First-principles data

reaction Rh(acac)(cod)* → Rh(cod)* + acac* on Rh(211) precovered with 11.2 H per nm², 1.78 nm² cell, acac: acetylacetonate, cod: 1,5-cyclooctadiene
functional: harmonic transition-state theory on rev-vdW-DF2
remark: this method missed its lab check on clean surfaces' barriers; any barrier to entering the layer is left out; only an estimate, as no saddle converged; may be too fast, as any rise to the separated fragments isn't counted
log10 of the reactive sticking coefficient at 300 °C, neglecting site blocking by the layer: 0.0

intermediate of the gas-phase reaction Hf(CH3)2Cp2 + SiCl(OSiH3)3 → Hf(CH3)2CpCl + Si(OSiH3)3(cyclo[CHCHCHCHCH]), singlet, whose only reacting bonds are the old Hf-C and the new Si-C; second reactant: a molecular model of a chloride; surface modeled: silica
functional: ωB97X-D3(BJ)
ΔS(298 K, 1 bar) relative to separated reactants: -212.2 J/(mol K)
length of the extra hydrogen-chlorine bond connecting the two reaction partners: 1.92 angstrom
order of the additional hydrogen-chlorine bond between the two reacting species from Mayer analysis: 0.32
Hirshfeld charge of the first reactant fragment: 0.38 e

interstitial H near the interface of amorphous Al2O3 on ZnO(11-20), site in a-Al2O3 at 1.9 Å from interface no. 1, bound to 1 O in the +1 state and to 1 Al in the -1 state
functional: HISS
remark: one site in one model; a metastable level in HSE06; the same calculation in HSE06 missed its lab check
0/-1 CTL relative to the ZnO VBM: 2.22 eV

solid Nb(C11H19N2)3Cl2 (C11H19N2 has SMILES CC(C)(C)c1cc(C(C)(C)C)[n-]n1), molecular crystal, space group P21/c, Z = 4 in the primitive cell
functional: rev-vdW-DF2
Nb-Cl bond length (avg.): 2.445 angstrom
Nb-N bond length (avg.): 2.119 angstrom
shortest intermolecular C···H distance: 2.69 angstrom
min. intermol. H-H dist.: 2.12 angstrom
shortest intermolecular Cl···H distance: 2.83 angstrom

the gas-phase protolysis AlH(CH3)2 + PH3 → AlH(CH3)(PH2) + CH4
functional: ωB97X-D3(BJ)
length of the first reactant's aluminum–carbon bond undergoing reaction: 1.95 angstrom
Al–C Mayer bond order in the first reactant (reacting bond): 1.06
q_Hirshfeld(Al) in the first reactant: 0.55 e
H–P interatomic distance for the bond undergoing reaction in the second reactant: 1.42 angstrom
MBO of the reacting H–P bond in reactant 2: 0.98

decomposition of WCl5* to WCl4* + Cl* over silicon-terminated tetragonal WSi2(112) with preadsorbed hydrogen (7.2 atoms/nm²), slab cell with a surface area of 1.24 nm²
functional: harmonic transition-state theory on rev-vdW-DF2
remark: this method missed its lab check on clean surfaces' barriers; the surface itself rearranges; the layer rearranges into a higher form than its reference, and a lower one may exist; may be too fast, as any rise to the separated fragments isn't counted
log10 of the reactive sticking coefficient at 300 °C, neglecting site blocking by the layer: 0.0

SiH2Cl adsorbed on Si-terminated NbSi2(10-12) precovered with 7.8 CH3O per nm², 1.53 nm² cell
functional: r2SCAN+rVV10//rev-vdW-DF2
remark: the same calculation in rev-vdW-DF2 missed its lab check on clean surfaces; the surface itself rearranges
formation energy taking SiH4(g), HCl(g) and H2(g) as reference states: -0.94 eV
weakening of adsorption relative to the clean surface (positive if weaker): 0.91 eV

ZrCp(NMe2)3 adsorbed on hydroxylated rutile SnO2(110), with 4.7 terminal OH and 4.7 bridging OH per nm², coverage 0.78 per nm², intact
functional: rev-vdW-DF2//r2SCAN+rVV10
remark: not checked against measurements; the gap nearly closes, so it's sensitive to the cell and method; depends on the slab's thickness; at best metastable, as a reacted form is lower in r2SCAN+rVV10
E_slab+ads − E_slab − E_ads,free: -0.86 eV

the reaction HCOOH* → HCOO* + H* on Ir(111) precovered with 3.1 acac per nm², 1.61 nm² cell, acac: acetylacetonate
functional: harmonic transition-state theory on RPBE//rev-vdW-DF2
remark: the layer rearranges into a lower form than its reference; the layer has a lower arrangement that the search missed; counts from the reactant's rearranged layer; the top may be too high, as its layer is in a higher form than the reactant's; the search may have missed a lower arrangement of the layer
log₁₀ of the forward rate constant kf (s⁻¹) at 200 °C: -8.4
log₁₀ of the forward rate constant kf (s⁻¹) at 300 °C: -4.9
log₁₀ of the forward rate constant kf (s⁻¹) at 400 °C: -2.4

tetragonal (P42/nmc) HfO2 with Mg on 3.12% of the cation sites and Nb on 6.25% of the cation sites, stress-free, one quasi-random Hf29Nb2MgO64 cell
functional: HSE06 on r2SCAN+rVV10 geometries
remark: not checked against measurements
energy of the highest filled state with respect to the polar Pca2_1 phase's, with the anions as the alignment reference: -0.19 eV
E_CBM − E_CBM(polar Pca21 phase), aligned at the anions: 0.16 eV

wurtzite GaN (space group P6_3mc, hexagonal), Ca substituting for Ga complexed with Be in an interstitial position (Ca_Ga–Be_i), charge +1, C1 but nearly Cs symmetry, local vibrational mode: the 3rd highest of 9 found about its light atoms, mostly of atoms other than the defect's Be
functional: r²SCAN
remark: further local modes may be missing; may lie within the host's longitudinal optical band
harmonic vibrational frequency: 756 1/cm

surface-fluorinated α-Al2O3(0001), 10.2 F nm⁻², ligand transfer F* + Sn(acac)2 → acac* + SnF(acac), which hands acac to a top Al atom (originally bonded to 2 O and 2 F), 1.37 nm² slab cell
functional: ωB97M-V//r2SCAN+rVV10
remark: not checked against measurements; the starting site has a lower form
adsorption energy E_ads prior to reaction, with negative values for exothermic adsorption: -0.54 eV
overall reaction energy, separated reactants to separated products: -1.43 eV
reaction energy from the separated reactants to the adsorbed products, before desorption: -2.50 eV
desorption energy (E_des) of the gas-phase product: 1.07 eV

ZrN (space group Fm-3m, cubic), under uniaxial tension along [211], all other stress components relaxed
functional: RPBE
true tensile stress σ at ε = 15%: 30.5 GPa
true tensile stress σ at ε = 17.5%: 29.7 GPa

a Ge dangling bond (backed by two O and one Ge) near the interface of GeO2 on Ge(001) (model 2), 1.1 Å into the amorphous GeO2 from interface 1, total charge 0, reaction: Ge-H + H′2 → Ge-H′ + HH′
functional: r²SCAN
remark: one path at one site in one model; not checked against measurements
EIS − [E(neutral passivated site) + E(H2, gas)]: 0.05 eV
energy of the transition state with respect to a lone neutral passivated site and a free H2 molecule: 2.78 eV
energy of the reaction end point, taking the isolated charge-neutral passivated site plus H2(g) as zero: 0.53 eV

3C-SiC, Fe substituting for Si (FeSi), 3C polytype, charge 0, spin 2, about C3v symmetry, nucleus: Si with 4 C at 1.88 to 1.89 Å, 3.07 Å from the atom with the most spin, mean of 3 alike
functional: PBEsol on HSE06 geometries
remark: may be spin-contaminated
N↑ − N↓ in the atom's Voronoi cell: 0.019 electrons

beta-Si3N4 (space group P6_3/m, hexagonal), Si-on-N antisite defect complexed with Ti substituting for Si (SiN–TiSi), charge +2, spin 3/2, on the N site with 3 Si at a mean 1.74 Å, about Cs symmetry, nucleus: N with 3 Si at 1.72 to 1.76 Å, 3.34 Å from the atom with the most spin, mean of 2 alike
functional: HSE
remark: the ground state is unsure
integrated p spin density inside the atomic PAW sphere: 0.020 electrons

HfO2(-111) (monoclinic, fluorinated, F coverage 18.3 nm⁻²), Zr atom (bonded to 3 N and 5 C, and to F of the surface) of intact adsorbed ZrCp(NMe2)3, surface concentration Γ = 0.76 nm⁻²
functional: r2SCAN+rVV10
remark: the surface is metastable, as it has a lower form; partly dissociated, with a bond stretched by over 18%; a bond of the surface opens
minimum bond distance r_min(Zr–N): 2.02 angstrom
Zr-N bond length (max): 2.46 angstrom
minimum bond distance r_min(Zr–C): 2.51 angstrom
Zr-C bond length (max): 2.54 angstrom
distance from adsorbate Zr to the bonded surface F atom: 2.63 angstrom
height z (z = 0 at the top heavy atom of the adsorbate-free surface): 2.6 angstrom

amorphous In2O3, In atom (bonded to 6 O at 2.14 to 2.32 Å), defect-free, quenched sample 5
functional: r2SCAN with semicore states
remark: such values missed their lab check, which had only other elements; a learned potential made the glass
¹¹⁵In nuclear quadrupole coupling constant (C_Q): 66 MHz

gas-phase protolysis NbH3Cp2 + N2H4 → NbH2(NH2NH)Cp2 + H2
functional: ωB97X-D3(BJ)
length of the first reactant's niobium–hydrogen bond undergoing reaction: 1.74 angstrom
Nb–H Mayer bond order in the first reactant (reacting bond): 0.85
q_Hirshfeld(Nb) in the first reactant: 0.41 e
H–N interatomic distance for the bond undergoing reaction in the second reactant: 1.02 angstrom
MBO of the reacting H–N bond in reactant 2: 0.99

amorphous oxide of In and Ga in the atomic ratio 1:5, O atom (bonded to 1 In and 2 Ga; 3.09 Å from the defect) at an O vacancy (charge +2; the missing O was bonded to 1 In and 2 Ga; nearest metals Ga at 1.7 Å, Ga at 2.3 Å, In at 2.5 Å, Ga at 3.0 Å and Ga at 3.2 Å)
functional: LAK on r2SCAN geometries
remark: such values missed their lab check; a learned potential made the glass
¹⁷O C_Q: 4.59 MHz

amorphous oxide of Ga and Zn in the atomic ratio 1:1, O atom (of a hydroxyl; neighbours Ga at 1.88 Å (which has 4 O), Ga at 1.90 Å (4 O); H at 1.003 Å; 1.0 Å from the defect) at interstitial H (charge +1; as a hydroxyl; nearest metals Ga at 2.4 Å, Ga at 2.5 Å, Zn at 2.8 Å, Zn at 2.8 Å and Ga at 3.0 Å)
functional: r²SCAN
remark: not checked against measurements; a learned potential made the glass; without the cell's charged background, about 0.2 eV higher per unit of positive charge; with the core hole its sign may differ
initial-state oxygen 1s core-electron binding energy minus its mean value in the film without defects: 1.42 eV
initial-state contribution to the O 1s binding energy shift, referenced to the same atom with no defect present: 2.26 eV

an extra Rh atom in amorphous As2Se3, charge +2, mean over cells' lowest sites
functional: r²SCAN
remark: a learned potential made the glass; the guest binds to a flaw of the glass in some cells; charge or spin leaves the guest in some cells
net atomic charge of Rh from Bader analysis: 0.17 e
total spin moment M_tot: 1 μ_B

wurtzite AlN, Li substituting for Al complexed with O substituting for N (LiAl–ON), charge 0, spin 1/2, about Cs symmetry, nucleus: O with 3 Al at 1.86 to 1.88 Å and 1 Li at 2.03 Å, part of the defect, 3.42 Å from the atom with the most spin
functional: r2SCAN on HSE06 geometries
CQ(¹⁷O): 2.44 MHz
N↑ − N↓ in the atom's Voronoi cell: 0.002 electrons

polar orthorhombic (Pca21) HfO2 with Y on 6.25% of the cation sites and Mo on 3.12% of the cation sites, zero stress, single Hf29Y2MoO64 SQS, single domain, axis 1 ∥ long axis, axis 3 ∥ P (fluorite reference)
functional: r2SCAN+rVV10
remark: not checked against measurements
piezoelectric stress coefficient e33: -1.50 C m⁻²
piezoelectric stress coefficient e31: -1.88 C m⁻²
piezoelectric stress coefficient e32: -1.60 C m⁻²
piezoelectric stress coefficient e15: -0.25 C m⁻²
piezoelectric stress coefficient e24: 0.69 C m⁻²

Pd (space group Fm-3m), in tension along [111], other stresses relaxed
functional: r²SCAN
remark: a lower, probably false magnetic state was set aside; past the first instability in r2SCAN
energy relative to the unstrained structure at 22.5% tensile strain: 280.3 meV/atom
energy relative to the unstrained structure at 25% tensile strain: 328.9 meV/atom
energy relative to the unstrained structure at 27.5% tensile strain: 377.9 meV/atom
energy relative to the unstrained structure at 30% tensile strain: 426.9 meV/atom
energy relative to the unstrained structure at 32.5% tensile strain: 475.3 meV/atom
energy relative to the unstrained structure at 35% tensile strain: 523.0 meV/atom

amorphous oxide of In and Zn in the atomic ratio 1:1, O atom (bonded to 3 In; to 3 In and 1 Zn without the defect; 2.60 Å from the defect) at an O vacancy (charge 0; the missing O was bonded to 1 In and 2 Zn; nearest metals In at 1.2 Å, Zn at 1.8 Å, Zn at 1.8 Å, In at 3.4 Å and Zn at 3.5 Å)
functional: HSE06 on r2SCAN geometries
remark: such values missed their lab check; a learned potential made the glass
¹⁷O C_Q: 4.77 MHz

aqueous germanium–hydrogen bond oxidation in the GeH(SiH3)2–H cluster model of SiGe with ClO⁻ as the oxidizing agent, microsolvated by 3 additional waters, 1 mol/L etchant, concerted oxidation
functional: PBE0-D3(BJ)/SMD//B3LYP-D4
remark: this method missed its lab check
ΔG(separated reactants → reactant complex) at 25 °C: 31.2 kJ/mol
Gibbs energy of the transition state relative to the separated reactants (Ge-O forms, H-O forms, Ge-H breaks and O-Cl breaks, 25 °C): 102.0 kJ/mol
relative Gibbs energy of the post-reaction complex (25 °C, separated reactants as zero): -304.2 kJ/mol

ordered Hf0.5Zr0.5O2 (space group Pc, monoclinic), W substituting for Hf complexed with Y substituting for Hf (WHf–YHf), polar orthorhombic phase, Hf and Zr in alternate (001) planes, charge -1, spin 1, about C1 symmetry, nucleus: W with 7 O at 2.03 to 2.29 Å, part of the defect and with the most spin
functional: DD-PBE0 on HSE06 geometries
remark: transition-metal guests' couplings missed their lab check; much of the isotropic part may be the PAW potential's error; the PAW potential made test molecules' isotropic parts too large; the orbital term is left out, and may be large; the isotropic part lacks core polarization
¹⁸³W isotropic hyperfine coupling constant: -195 MHz

HCl* → Cl* + H* step on Si-terminated PtSi(011) (axis convention b < a < c) carrying a preadsorbed platinum density of 7.6 per nm², slab cell with a surface area of 1.58 nm²
functional: rev-vdW-DF2
remark: the layer has a lower arrangement that the search missed; the saddle has no imaginary mode on a rigid slab
r(Cl···H) of the scissile bond in the transition structure: 1.45 angstrom
net charge on the adsorbate at the saddle point (Bader partitioning): -0.04 e
ZPE correction to the forward barrier: -0.03 eV

surface-hydroxylated anatase TiO2(001) (4.7 OH_t/nm²), C atom (in C8H24N4Ta; bonded to 3 H and N; one of 8 alike) of the adsorbed product of the step O-H* + Ta(NMe2)5 → O-Ta(NMe2)4* + HNMe2, surface concentration Γ = 0.78 nm⁻²
functional: HSE06 ΔSCF on r2SCAN+rVV10 geometries
remark: not checked against measurements; the real surface's full reconstruction is left out; the product may have lower forms
core-level C 1s binding-energy shift relative to C bonded to 3 H and N in gaseous Ta(NMe2)5: 0.59 eV

amorphous InGaZnO4 (cooled at 3 K/ps), Ga atom (with a share of the trapped electrons; neighbours O at 1.90, 1.98 and 1.98 Å; nearest metal Zn at 2.42 Å; 1.75 Å from the defect) at an O vacancy with one H 2.2 Å away (charge -1; as H on metal; the missing O was bonded to 1 In, 1 Ga and 2 Zn; the metals nearest to the vacant site are Ga at 1.7 Å, Zn at 1.8 Å, Zn at 2.3 Å, In at 2.4 Å and Zn at 2.9 Å)
functional: r²SCAN
remark: a learned potential made the glass; metals trap two of the electrons, and in HSE06 such forms are almost never as stable as charge +1
ns(defect) − ns(no defect) within the same atom's sphere: 0.14

In-on-Hf substitutional defect near the amorphous HfO2/amorphous InGaZnO4 heterointerface, 0.4 Å from interface 1 into the amorphous HfO2 layer, 6 O neighbours, Fermi level at the valence-band maximum of amorphous InGaZnO4, elemental references tetragonal In and hcp Hf
functional: HISS
remark: one site in one model; includes a wider rearrangement of the stack; not converged with the cell's size; a hybrid's energy for a metal is a doubtful reference; not checked against measurements
formation energy of the defect with charge q = +1: 5.42 eV